First-principles data

Crystal & Space group & System & Theory & Remark & Surface energy [J/m2] \\
\hline
Cd2SSe & P3m1 & (11-20) surface, 8.6 Å film & DFT (PBEsol) & doubtful: it includes the strain energy of another functional's geometry & 0.32 \\